{"formula": "BaPbZr2O6", "sg": "Amm2", "case": "at 9 GPa", "xc": "PBEsol", "volume [Å³/atom]": 13.8}
{"formula": "InAl2As2Sb", "sg": "No. 44", "case": "on the lattice of GaAl2As2Sb", "xc": "PBEsol", "lowest optical phonon at the zone centre (negative if imaginary) [cm⁻¹]": 40.51}
{"formula": "Zn2HgS2Te", "sg": "P3m1", "xc": "PBEsol", "lowest optical phonon at the zone centre (negative if imaginary) [cm⁻¹]": 14.56}
{"formula": "IrPt2Ni2Si4", "sg": "No. 156", "xc": "RPBE", "calculated band gap [eV]": 0.00}
{"formula": "Sn2Zn3As2O2", "sg": "No. 139", "xc": "r2SCAN", "formation energy [eV/atom]": -0.52}
{"formula": "ScHfCo4", "sg": "No. 216", "xc": "SCAN", "volume [Å³/atom]": 12.8}
{"formula": "NaBaZrBiO6", "sg": "No. 216", "xc": "LDA", "volume [Å³/atom]": 14.1}
{"formula": "Pb3HgS4", "sg": "No. 156", "xc": "PET-OMat-S (machine-learned potential)", "volume [Å³/atom]": 33.4}
{"formula": "Fe3Mn6GeSi2", "sg": "No. 164", "case": "-1.5% biaxial strain in the (0001) plane", "xc": "MACE-MPA-0 (machine-learned potential)", "energy relative to the unstrained cell [meV/atom]": 5.134, "mean in-plane stress, positive in tension [GPa]": -4.938}
{"formula": "WMo2N3", "sg": "No. 194", "xc": "PBEsol", "density [g/cm³]": 11.73, "mean distance to the nearest neighbour [Å]": 2.160, "lattice constant a [Å]": 2.830, "lattice constant c [Å]": 17.06}
{"formula": "ZrSiO4", "sg": "No. 141", "xc": "HSE06", "calculated smallest direct gap [eV]": 6.841}
{"formula": "ordered Zr0.25Hf0.75O2", "sg": "No. 25", "xc": "HSE06", "calculated band gap [eV]": 6.07}
{"formula": "corundum-type In2O3", "sg": "R-3c", "case": "-2.4% biaxial strain in the (0001) plane", "xc": "PBEsol", "remark": "doubtful", "mean electronic relative permittivity": 4.900, "long-wavelength refractive index (mean over directions)": 2.214, "experiment": "unstrained In2O3 (Ia-3): electronic permittivity = 3.95, refractive index = 1.95 (at 1250 nm)"}
{"formula": "ordered AlP0.2As0.4Sb0.4", "sg": "No. 160", "case": "on the lattice of Ga5PAs2Sb2", "xc": "PBE", "calculated band gap [eV]": 0.52}
{"formula": "TiBiRu2O6", "sg": "No. 146", "case": "+3% biaxial strain in the (11-20) plane", "xc": "vdW-DF-cx", "magnetic moment [μB/atom]": 0.08}
{"formula": "InH2F", "sg": "P4/mmm", "xc": "revTPSS", "density of states within about 0.2 eV of the Fermi level [states/eV per atom]": 0.056}
{"formula": "defect chalcopyrite ZnIn2Se4", "case": "+1.5% biaxial strain in the (001) plane", "xc": "r2SCAN", "energy relative to the unstrained cell [meV/atom]": 1.898, "mean in-plane stress, positive in tension [GPa]": 0.720}
{"formula": "Ti2CS2", "sg": "I4/mmm", "xc": "PBE+D3(BJ)", "formation energy [eV/atom]": -0.79}
{"formula": "ordered Ta0.5Nb0.5Te2", "case": "isolated sheet", "xc": "PW91", "calculated band gap [eV]": 0.00}
{"formula": "LiNi2Cu3F12", "sg": "No. 65", "xc": "r2SCAN", "magnetic moment [μB/atom]": 0.07}
{"formula": "LiFeTiO4", "sg": "No. 5", "xc": "r2SCAN", "largest spin moment on one atom [μB]": 3.973}
{"formula": "GaS", "case": "isolated sheet", "xc": "RPBE", "calculated smallest direct gap [eV]": 2.146}
{"formula": "TiWSi4", "sg": "No. 38", "xc": "MS2", "remark": "doubtful: it includes the strain energy of another functional's geometry", "formation energy [eV/atom]": -0.07}
{"formula": "AlB3As4", "sg": "No. 44", "case": "at 4.5 GPa", "xc": "r²SCAN+D3(BJ)", "lattice constant a [Å]": 3.465, "lattice constant b [Å]": 24.19, "lattice constant c [Å]": 5.757, "density [g/cm³]": 4.944, "mean distance to the nearest neighbour [Å]": 2.060, "shortest distance from As to its first shell of neighbours [Å]": 1.892}